First-principles data

When a vacancy–O defect pair (V_B–O_N) in h-boron nitride (at the measured lattice, charge -2, atom: O with 2 B at 1.37 Å, part of the defect) is calculated with r2SCAN meta-GGA, the Bader charge of O (ground state) is -1.59 e.
We ran r2SCAN meta-GGA on La on Al's site next to interstitial H in alpha-Al2O3 [R-3c] (charge -1, atom: O with 3 Al at 1.74 to 1.91 Å, 1 La at 2.16 Å and 1 O at 2.27 Å, 2.0 Å from the defect) and found that its Bader charge of O (ground state) is -1.59 e and its change in the Bader charge of O (from the perfect crystal) is 0.08 e.
We ran r2SCAN on r2SCAN+rVV10 geometries on an O atom (in C4H12NOSi; bonded to C and Si; accepting an H bond from O) of the adsorbed product of the step O-SiMe2(NMe2)* + N2O → O-SiMe(NMe2)(OMe)* + N2 (earlier: SiMe2(NMe2)2 binds at O-H and loses NMe2 as HNMe2) on (101) surface of α-cristobalite SiO₂ with a single-silanol density of 4.9 nm⁻² (coverage 0.61 per nm²) (remark: the product may have lower forms) and found that its Bader charge of O (ground state) is -1.38 e, its Bader charge of O (with the core hole, counting its charge) is -0.78 e and its adsorbate's gain of Bader electrons with the core hole (which overstates the charge transfer) is 0.10.
When a single O atom inserted into amorphous Ta₇₅Si₂₅ (in one cell, at the highest saddle of the easiest endless path, with nearby atoms Ta 1.95, Ta 2.00, Ta 2.07 Å away) is calculated with r2SCAN meta-GGA (remark: a learned potential made the glass), the Bader charge of O is -1.27 e, the rough partial volume of O is 7.6 Å³ and the largest displacement of a host atom (one of Ta) is 0.39 Å.
When an O atom (bonded to 2 Si at 1.59 to 1.61 Å with an angle of 144°; 4.7 Å into the amorphous SiO2 from the electrode's outer plane) in a stack of a-SiO₂ between two TaN(001) contacts (4.0 extra O/nm²) is calculated with r2SCAN meta-GGA (remark: one small model of the interface), the Bader charge of O (ground state) is -1.68 e and the gain of electrons on the atom with a core hole (in the bands within about 1 eV of the Fermi level) is 0.00.
We ran r2SCAN meta-GGA on a C–Al defect pair (C_O–Al_Hf) in HfZrO₄ (HZO) [Pc] (polar orthorhombic phase, Hf and Zr in alternate (001) planes, charge +3, on the O site with 2 Hf at 2.04 to 2.13 Å and 1 Zr at 2.17 Å, atom: O with 1 C at 1.29 Å, 1 Hf at 2.16 Å and 1 Zr at 2.51 Å, 1.3 Å from the defect) and found that its Bader charge of O (ground state) is -1.28 e and its change in the Bader charge of O (from the perfect crystal) is 0.04 e.
When the H interstitial (Hᵢ) in hexagonal lanthanum oxide (charge +1, atom: O with 1 H at 0.98 Å and 6 La at 2.72 to 3.00 Å, 1.0 Å from the defect) is calculated with r2SCAN meta-GGA, the Bader charge of O (ground state) is -1.38 e and the change in the Bader charge of O (from the perfect crystal) is 0.06 e.
We ran r2SCAN meta-GGA on an O atom (bonded to 2 Ti at 1.94 to 2.00 Å and 2 Hf at 2.54 to 2.56 Å; 1.9 Å into the amorphous HfO2 from the electrode's outer plane) in a stack of a-HfO₂ between two TiN(001) contacts (5.2 extra O/nm²) (remark: one small model of the interface; the stack has a lower, rebuilt form) and found that its Bader charge of O (ground state) is -1.19 e and its gain of electrons on the atom with a core hole (in the bands within about 1 eV of the Fermi level) is -0.01.
We ran r2SCAN on r2SCAN+rVV10 geometries on a surface O atom (bonded to 2 Ti, and to Ti of the adsorbate; 0.9 Å below the adsorbate-free surface's top heavy atom) beside the adsorbed product of the step O-H* + TiCl4 → O-TiCl3* + HCl on surface-hydroxylated anatase TiO₂(001) (4.7 OH_t/nm²) (coverage 0.78 per nm²) (remark: the real surface's full reconstruction is left out; the product may have lower forms) and found that its Bader charge of O (ground state) is -1.13 e and its Bader charge of O (with the core hole, counting its charge) is -0.74 e.
When a surface O atom (bonded to H and 5 Mg; donating an H bond to F; 0.1 Å above the adsorbate-free surface's top heavy atom) beside reacted HF (split into F (on Mg) and H (on O)) on bare MgO(100) surface (coverage 0.71 per nm²) is calculated with r2SCAN on r2SCAN+rVV10 geometries (remark: other products may be lower), the Bader charge of O (ground state) is -1.58 e and the Bader charge of O (with the core hole, counting its charge) is -0.92 e.
When a surface O atom (bonded to Ga and Zn, and to Al of the adsorbate; 1.1 Å below the adsorbate-free surface's top heavy atom) beside reacted AlEt3 (split into C4H10Al (on O) and C2H5 (on Ga)) on clean amorphous InGaZnO₄ surface (coverage 0.86 per nm²) is calculated with r2SCAN on r2SCAN+rVV10 geometries (remark: one small patch, and a learned potential made the glass; other products may be lower), the Bader charge of O (ground state) is -1.43 e and the Bader charge of O (with the core hole, counting its charge) is -0.84 e.
When an O–Cl defect pair (Oᵢ–Cl_O) in m-zirconia (charge +1, on the O site with 3 Zr at 2.05 to 2.16 Å) is calculated with r2SCAN meta-GGA, the Bader charge of O (one atom 2.7 Å from the defect's centre) is -1.30 e, the Bader charge of O (one atom 2.9 Å from the defect's centre) is -1.35 e, the Bader charge of O (one atom 3.2 Å from the defect's centre) is -1.35 e, the Bader charge of O (one atom 3.3 Å from the defect's centre) is -1.35 e, the Bader charge of Zr (one atom 3.3 Å from the defect's centre) is 2.67 e and the Bader charge of O (mean over 2 atoms 3.5 Å from the defect's centre) is -1.29 e.
When an O atom (in C4CoO4; bonded to C, and to Si of the surface) of reacted Co2(CO)8 (split into 2 × C4CoO4 (on Co and Si)) on bare CoSi2(111), ending in a Si-Co-Si trilayer (coverage 0.91 per nm²) is calculated with r2SCAN on r2SCAN+rVV10 geometries (remark: other products may be lower), the Bader charge of O (ground state) is -1.32 e, the Bader charge of O (with the core hole, counting its charge) is -0.83 e and the adsorbate's gain of Bader electrons with the core hole (which overstates the charge transfer) is 0.82.
We ran r2SCAN on r2SCAN+rVV10 geometries on an O atom (in C2H6HfO2; bonded to C and Hf, and to Hf of the surface) of the adsorbed product of the step O-H* + O-Hf(OMe)3* → (O)2Hf(OMe)2* + MeOH (earlier: Hf(OMe)4 monomer binds at O-H and loses OMe as MeOH) on hydroxylated monoclinic HfO2(-111), with 2.3 terminal OH and 2.3 bridging OH per nm² (coverage 0.76 per nm²) (remark: the product may have lower forms) and found that its Bader charge of O (ground state) is -1.24 e, its Bader charge of O (with the core hole, counting its charge) is -0.73 e and its adsorbate's gain of Bader electrons with the core hole (which overstates the charge transfer) is 0.26.
When an O–N defect pair (O_C–N_C) in 4H-silicon carbide (4H polytype, charge +1, on the C site with 4 Si at 1.89 Å, atom: O with 3 Si at 1.79 to 1.83 Å, part of the defect) is calculated with r2SCAN meta-GGA, the Bader charge of O (ground state) is -1.71 e.
We ran r2SCAN meta-GGA on a Sn–Cu defect pair (Sn_Zn–Cu_Zn) in wurtzite zinc oxide (charge +1, atom: O with 1 Sn at 1.98 Å and 3 Zn at 2.05 to 2.10 Å, 2.0 Å from the defect) and found that its Bader charge of O (ground state) is -1.26 e and its change in the Bader charge of O (from the perfect crystal) is 0.01 e.
When an O atom (bonded to 1 Al at 1.90 Å, 2 Hf at 2.05 to 2.17 Å and 1 Ti at 2.33 Å; 1.6 Å into the monoclinic HfO2(001) from the electrode's outer plane) in a stack of Ti₃AlC(001)/m-HfO₂(001)/Ti₃AlC(001) stack is calculated with r2SCAN meta-GGA (remark: one small model of the interface; the stack's own moments are left out), the Bader charge of O (ground state) is -1.55 e and the gain of electrons on the atom with a core hole (in the bands within about 1 eV of the Fermi level) is -0.01.
When an O atom (in C5H9O2; bonded to H and C; donating an H bond to O) of reacted acetylacetone (enol) (turned into C5H9O2 (with H from the slab, on Si)) on Si(110) slab with every first-layer Si singly terminated by H (coverage 0.80 per nm²) is calculated with r2SCAN on r2SCAN+rVV10 geometries (remark: other products may be lower), the Bader charge of O (ground state) is -1.21 e, the Bader charge of O (with the core hole, counting its charge) is -0.77 e and the adsorbate's gain of Bader electrons with the core hole (which overstates the charge transfer) is 0.11.
When a surface O atom (bonded to 2 H and Al; donating an H bond to Cl, donating an H bond to O; level with the adsorbate-free surface's top heavy atom) beside intact adsorbed HfCl4 on AlN(0001), with OH on three in four of the top Al atoms and H2O on the rest (coverage 1.00 per nm²) is calculated with r2SCAN on r2SCAN+rVV10 geometries (remark: the slab has an unscreened polarization field; the surface is metastable, as it has a lower form; at best metastable, as a reacted form is lower; a bond of the surface opens), the Bader charge of O (ground state) is -1.45 e and the Bader charge of O (with the core hole, counting its charge) is -0.90 e.
We ran r2SCAN on r2SCAN+rVV10 geometries on a surface O atom (bonded to 3 Mo, and to W of the adsorbate; 0.1 Å above the adsorbate-free surface's top heavy atom) beside reacted W(CO)6 (split into C5O5W (on Mo and O) and CO (on Mo)) on Mo(110), with half a layer of O in threefold hollows (2×1) (coverage 0.89 per nm²) (remark: other products may be lower) and found that its Bader charge of O (ground state) is -1.18 e and its Bader charge of O (with the core hole, counting its charge) is -0.80 e.
When an O atom (bonded to 3 Al at 1.75 to 1.97 Å; 5.5 Å into the amorphous Al2O3 from the electrode's outer plane) in a stack of a-Al₂O₃ between two TiN(001) contacts (5.2 extra O/nm²) is calculated with r2SCAN meta-GGA (remark: one small model of the interface; the stack has a lower, rebuilt form), the Bader charge of O (ground state) is -1.73 e and the gain of electrons on the atom with a core hole (in the bands within about 1 eV of the Fermi level) is 0.00.
We ran r2SCAN on r2SCAN+rVV10 geometries on an O atom (bonded to C and Si, and to W of the surface) of intact adsorbed SiMe3(OMe) on bare W(110) (coverage 0.88 per nm²) and found that its Bader charge of O (ground state) is -1.38 e, its Bader charge of O (with the core hole, counting its charge) is -0.84 e and its adsorbate's gain of Bader electrons with the core hole (which overstates the charge transfer) is 0.36.
We ran r2SCAN meta-GGA on a vacancy of Be next to interstitial H in wurtzite BeO [P63mc] (charge -1) and found that its Bader charge of O (one atom 1.3 Å from the defect's centre) is -1.61 e, its Bader charge of O (mean over 3 atoms 1.9 Å from the defect's centre) is -1.69 e, its Bader charge of Be (mean over 3 atoms 2.4 Å from the defect's centre) is 1.72 e, its Bader charge of Be (one atom 2.6 Å from the defect's centre) is 1.72 e, its Bader charge of O (one atom 2.6 Å from the defect's centre) is -1.72 e and its Bader charge of Be (mean over 3 atoms 2.7 Å from the defect's centre) is 1.72 e.
When an O atom (bonded to H and C; donating an H bond to O) of gaseous hexafluoroacetylacetone (enol) (Hhfac) (isolated molecule) is calculated with r2SCAN on r2SCAN+rVV10 geometries, the Bader charge of O (ground state) is -1.20 e and the Bader charge of O (with the core hole, counting its charge) is -0.72 e.